[r²SCAN+rVV10] CoFe3Ta4V4 (P4/nbm, No. 125): enthalpy of formation = 0.1 eV per atom
[DFT (PBEsol)] CrRh8 (I4/mmm, No. 139): enthalpy of formation = -0.1 eV per atom
[DFT (PBEsol)] WGe2 (Pnma): enthalpy of formation = -0.1 eV per atom
[DFT (PBEsol)] HfZr3Ni6 (Cm): enthalpy of formation = -0.4 eV per atom
[DFT (r2SCAN)] MgIn2AlSn2 (Ibam): enthalpy of formation = 0.0 eV per atom
[hybrid DFT (HSE06)] NbSn2 (I4/mcm, No. 140) (remark: doubtful: it includes the strain energy of another functional's geometry): enthalpy of formation = -0.1 eV per atom
[DFT (PBEsol)] C2Co11NiZn4 (I4mm, No. 107): enthalpy of formation = 0.0 eV per atom
[hybrid DFT (HSE06)] HfO2 (Pbcn): enthalpy of formation = -3.7 eV per atom [lab value: HfO2 (phase not stated): formation enthalpy = -1140 kJ/mol (298 K)]
[MACE-MPA-0 (machine-learned potential)] orthorhombic CuGeO3 (Pmma, No. 51) (remark: doubtful: it includes the strain energy of another functional's geometry): enthalpy of formation = -1.3 eV per atom
[PET-OMat-S (machine-learned potential)] Ir2Pt (Cmcm, No. 63): enthalpy of formation = 0.1 eV per atom
[PET-OMat-S (machine-learned potential)] In5N3P2 (R3m, No. 160): enthalpy of formation = 0.1 eV per atom
[SCAN] OPb2Ti6 (P-3m1, No. 164) (remark: doubtful: it includes the strain energy of another functional's geometry): enthalpy of formation = -0.8 eV per atom
[DFT (PBEsol)] Mn2Ni9Pt (P-3m1, No. 164): enthalpy of formation = -0.1 eV per atom
[r²SCAN+D3(BJ)] TiPtSe4 (C2/m): enthalpy of formation = -0.8 eV per atom
[hybrid DFT (HSE06)] CoMn2O6 (C2/m, No. 12) (remark: not the ground state; doubtful: it includes the strain energy of another functional's geometry): enthalpy of formation = -1.3 eV per atom
[PET-OMat-S (machine-learned potential)] Y4Ru2Ag (R-3m): enthalpy of formation = -0.3 eV per atom
[r²SCAN+rVV10+SOC] Cl2LiRb (P4/nmm, No. 129): enthalpy of formation = -2.2 eV per atom
[DFT (r2SCAN)] Ga2Hf6Pd (P-62m, No. 189): enthalpy of formation = -0.4 eV per atom
[DFT (PBEsol)] Pb4S3Se2Sn (Cm, No. 8): enthalpy of formation = -0.5 eV per atom
[PET-OMAD-S (machine-learned potential)] NTi4 (Cmmm, No. 65): enthalpy of formation = -0.8 eV per atom
[DFT (PBEsol)] NbNiO4 (C2/m, No. 12): enthalpy of formation = -1.9 eV per atom
[DFT (r2SCAN)] C2MoN2Ru2V5 (C2, No. 5): enthalpy of formation = -0.5 eV per atom
[DFT (PBEsol)] In4SSe3, nanosheet: enthalpy of formation = -0.5 eV per atom
[DFT (LDA)] ZrNbMn2 (P4/mmm) (remark: doubtful: it includes the strain energy of another functional's geometry): enthalpy of formation = -0.1 eV per atom